DFT results

Sc2Pt9Ge (P4/mmm) by r²SCAN => avg. Im ε<sub>inter</sub> for λ from 800 to 2500 nm 31
Co<sub>3</sub>Ni (No. 194) by r²SCAN => avg. Im ε<sub>inter</sub> for λ from 800 to 2500 nm 34